{"compound": "dimolybdenum nitride (Mo2N)", "space_group": "I41/amd, No. 141", "system": "interstitial lithium atom", "method": "r²SCAN", "partial charge on lithium from Bader analysis [e]": 0.79, "μ(Li) [μ_B]": 0, "trace of the relaxation volume tensor [Å3]": 10.2, "d_min(Li-N) [Å]": 1.98, "d_min(Li-Mo) [Å]": 2.12}
{"compound": "solid Yb(C11H21Si2)3 (C11H21Si2 has SMILES C[Si](C)(C)c1cc[c-]([Si](C)(C)C)c1)", "system": "molecular crystal, space group P21/c, 4 formula units per primitive cell", "method": "PBE0-D4//rev-vdW-DF2", "remark": "the same calculation in rev-vdW-DF2 missed its lab check on differences between like compounds", "electronic sublimation energy (no vibrational corrections) [kJ/mol]": 154.5, "sublimation enthalpy at 298 K from the static energy with a −2RT correction [kJ/mol]": 149.6, "D4 dispersion correction to the static sublimation energy [kJ/mol]": 193.8}
{"compound": "InGaZnO4:Mn (R3m, 11.1% substitution on the Zn site, [Mn] = 1.4×10²¹ cm⁻³)", "system": "crystal with Ga and Zn in separate layers, periodic array of neutral dopants, at the undoped r2SCAN lattice, no spin-orbit coupling", "method": "HSE06 on r2SCAN geometries", "remark": "not checked against measurements; the valence band edge is ill-defined", "calculated impurity-band centre of the third-lowest majority-spin in-gap band, measured from the valence-band maximum [eV]": 1.43, "calculated bottom of the third-lowest majority-spin impurity band in the gap (above the valence band edge) [eV]": 1.42, "calculated top of the third-lowest majority-spin impurity band in the gap (above the valence band edge) [eV]": 1.46, "band filling of the third-lowest majority-spin defect band in the gap [%]": 100, "share on Mn of the third-lowest majority-spin impurity band in the gap [%]": 62, "share on Mn's neighbors of the third-lowest majority-spin impurity band in the gap [%]": 22}
{"compound": "diamond(100)-(2×1), with one H on each dimer atom, after replacing 11.9 H per nm² by F", "system": "1.01 nm² cell", "method": "r2SCAN+rVV10", "number of cleaved back bonds in the supercell": 0}
{"compound": "bare monoclinic-phase HfO2 (001) substrate", "system": "surface Hf atom (bonded to 4 O, and to N of the adsorbate; 0.8 Å below the adsorbate-free surface's top heavy atom) beside reacted SiMe3(NHSiMe3) (split into C3H10NSi (on Hf) and C3H9Si (on O)), coverage 0.95 per nm²", "method": "r2SCAN ΔSCF on r2SCAN+rVV10 geometries", "remark": "its lab check passed, but had no case like this; the surface is metastable, as it has a lower form; other products may be lower; less sure for a transition metal in a compound", "binding energy offset of the hafnium 4f7/2 photoemission peak from the substrate's own peak [eV]": -0.04, "Hf 4f7/2 initial-state shift vs. the substrate line [eV]": -0.14, "final-state contribution to the Hf 4f7/2 core-level shift relative to the substrate peak [eV]": 0.10}
{"compound": "Ti3SiC2", "space_group": "P63/mmc", "system": "Mn on Ti's site, the lowest of the inequivalent sites", "method": "r²SCAN", "remark": "not checked against measurements", "heat of solution of manganese (references: bulk Mn and bulk Ti) [eV]": 1.88}
{"compound": "4H-carborundum", "system": "chlorine–fluorine complex (Cl_C–F_i), 4H polytype, charge -1, spin 1/2, on the hexagonal site of C, about C1 symmetry", "method": "PBEsol on HSE06 geometries", "total spin population on the C atoms [electrons]": 0.32, "total spin population on the Cl atoms [electrons]": 0.02, "total spin population on the F atoms [electrons]": 0.00, "total spin population on the Si atoms [electrons]": 0.65}
{"compound": "adsorbate-free monoclinic ZrO2(-111)", "system": "etch step F2(g) → F (on 1 O and 1 Zr) + F (on 1 Zr), with the surface's Zr-O parted (F2 breaking its F-F bond), 1.33 nm² cell", "method": "rev-vdW-DF2//r2SCAN+rVV10", "remark": "not checked against measurements", "E_rxn (product minus isolated reactants) [eV]": -2.26}
{"compound": "(2×1)-reconstructed Ge(100) surface with each dimer atom capped by a single H", "system": "etch step (*Ge)GeF3 + HF(g) + NH3(g) → *GeH + GeF4(g) + NH3(g) (HF breaking the last Ge-Ge back bond, with NH3 as the proton's relay; once the site has reacted with 2 HF), 1.28 nm² cell", "method": "HSE06-D3(BJ)//r2SCAN+rVV10", "remark": "not checked against measurements", "simultaneous adsorption energy of both reactant molecules (below zero when bound) [eV]": -1.08}
{"compound": "clean silver (111) surface", "system": "ordered monolayer of the thiol C11H24OS (R-SH → RS* + ½ H2, R = 11-hydroxyundecyl), 3.97 molecules per nm², 2 per cell", "method": "r2SCAN+rVV10 on rev-vdW-DF2 geometries", "remark": "not checked against measurements", "work function Φ of the uncoated substrate [eV]": 4.55}
{"compound": "ceria (CeO2)", "space_group": "Fm-3m", "system": "Hf on Ce's site", "method": "HSE06", "d_min(Hf–O), q = +3 [Å]": 2.04, "Hf off-site displacement, q = +3 [Å]": 0.47, "d_min(Hf–O), q = +2 [Å]": 2.07, "Hf off-site displacement, q = +2 [Å]": 0.39, "d_min(Hf–O), q = 0 [Å]": 2.25, "Hf off-site displacement, q = 0 [Å]": 0.01}
{"compound": "a shorted capacitor of wurtzite Al0.67Sc0.33N (0001) between Ti-ended TiN(111) electrodes", "system": "8 cation planes thick, ordered alloy with zigzag chains of the rarer cation, rock-salt TiN strained to fit the film, abrupt single-domain model, polarized from bottom to top, with one added H atom in the layer of cation plane 4 from the bottom, one per 55 Å², neutral cell", "method": "LDA on r2SCAN+rVV10 geometries", "remark": "not checked against measurements; the electrode is strained by up to 5.6%", "hydrogen insertion energy referenced to H2 at 0 K, uncorrected [eV]": 1.04}
{"compound": "B4 zinc monoxide", "system": "fluorine–vacancy complex (F_O–V_Zn), net spin 1 μB at charge 0 and 0 μB at charge -1", "method": "DD-r2SCAN + one-dimensional multiphonon theory with HSE06 coupling", "remark": "the carrier changes its orbital on the way; such values missed their lab check badly, and real capture can be far faster", "direct nonradiative multiphonon electron capture cross section at T = 300 K, initial charge state 0 [cm²]": 1.3e-19}
{"compound": "clean hexagonal La2O3(0001)", "system": "C atom (in CHO2; bonded to H and 2 O) of reacted HCOOH (split into CHO2 (on La) and H (on O)), coverage 0.83 per nm²", "method": "r2SCAN ΔSCF on r2SCAN+rVV10 geometries", "remark": "not checked against measurements; other products may be lower", "C 1s initial-state CLS relative to the C bonded to H and 2 O in the free HCOOH molecule [eV]": -0.70}
{"compound": "Si(100)-2×1 surface saturated with H–Si–Si–OH dimers, all oriented the same way within a row", "system": "O atom (in a molecule with no bond to the surface; bonded to S; accepting an H bond from O; one of 2 alike) of intact adsorbed MeSO3H, coverage 0.85 per nm²", "method": "r2SCAN+rVV10", "remark": "the surface is metastable, as it has a lower form; at best metastable, as a reacted form is lower", "r(O-S) [Å]": 1.44, "H-bond distance as acceptor, measured to the H on the donor O [Å]": 1.86, "height along the surface normal, measured from the adsorbate-free slab's topmost heavy atom [Å]": 2.4}
{"compound": "NbAl3", "space_group": "I4/mmm", "system": "dissolved Sb, rich limits set by the pure elements or spontaneous vacancies, ignoring other compounds", "method": "r²SCAN", "remark": "this method missed its lab check", "equilibrium activation energy Q for diffusion via Al vacancies in the Nb-rich limit, measured from its lowest-energy site [eV]": 2.18, "Al-rich equilibrium activation enthalpy of diffusion via V_Al, with its most stable site as the zero of energy [eV]": 2.83}
{"compound": "amorphous indium tin zinc oxide (In:Sn:Zn = 3:1:2 in atomic ratio) with interstitial hydrogen", "method": "DD-PBE0", "remark": "a learned potential made the glass; the activation energy is too high, to judge by measurements on In-Ga-Zn oxides", "std. dev. over samples of the long-range hopping barrier from the deepest site, charge +1 [eV]": 0.09}
{"compound": "a single Mg adatom on Ir(100)", "method": "RPBE", "remark": "the same calculation in r2SCAN+rVV10 missed its lab check on metal adatoms", "atomic adsorption energy with respect to the isolated atom (negative means binding) [eV]": -2.985}
{"compound": "silicon carbodiimide nitride (Si2CN4)", "space_group": "Aea2, No. 41", "system": "palladium-on-silicon substitution", "method": "DD-RSH-CAM", "remark": "less sure for a partly filled d or f shell; a charge may not be stable; the carriers may be the host's own", "(-3/-4) charge transition level above the VBM [eV]": 7.24, "(-3/-4) charge transition level below the CBM [eV]": 0.22}
{"compound": "Cl:Si0.5Ge0.5(100)-(2×1) with both atoms of every dimer singly Cl-terminated", "system": "surface Si atom (bonded to Cl and 2 Ge, and to O of the adsorbate; 1.7 Å below the adsorbate-free surface's top heavy atom) beside adsorbed atomic O, coverage 0.82 per nm²", "method": "PBEsol ΔSCF on r2SCAN+rVV10 geometries", "remark": "one random arrangement of the alloy; a bond of the surface opens", "Si 2p3/2 binding energy (referenced to the vacuum level of the adsorbate-free surface, calibrated to one measured line) [eV]": 106.78, "binding energy offset of the silicon 2p3/2 photoemission peak from the substrate's own peak [eV]": 1.41}
{"compound": "O transfer from adsorbed cyclo[CH(O)CH2CH2CHCHCH2CH2CH] to the Rh(100) surface to form adsorbed cod", "system": "cod: 1,5-cyclooctadiene", "method": "RPBE//rev-vdW-DF2", "remark": "not checked against measurements", "reaction energy E_rxn, non-interacting separate adsorbates [eV]": -0.40}
{"compound": "gaseous Si(vinyl)Cl3", "system": "name: trichloro(vinyl)silane", "method": "binary-encounter-Bethe (BEB) theory on G0W0 levels//ωB97X-D3(BJ)", "remark": "not checked against measurements", "total ionization cross section at an incident electron energy of 100 eV [Å²]": 17.0, "total ionization cross section at an incident electron energy of 200 eV [Å²]": 13.1, "total ionization cross section at an incident electron energy of 500 eV [Å²]": 7.48, "total ionization cross section at an incident electron energy of 1000 eV [Å²]": 4.48}
{"compound": "O vacancy with 2 N in place of 2 O beside it near the interface of Al2O3 on GaN(0001)", "system": "0.8 Å into the amorphous Al2O3 from interface 1, the Ga face, (0001), of GaN against Al2O3", "method": "HSE06", "remark": "one site in one model", "net spin moment of the cell at charge +1 [μ_B]": 1, "max. Hirshfeld spin per atom (N, q = +1) [μ_B]": 0.73}
{"compound": "gaseous Mo(CO)2", "system": "name: dicarbonylmolybdenum", "method": "binary-encounter-Bethe (BEB) theory on G0W0 levels//ωB97X-D3(BJ)", "remark": "not checked against measurements; a ground state's spin is unsure", "maximum total electron-impact ionization cross section [Å²]": 13.7, "peak position of the electron-impact ionization cross section [eV]": 75}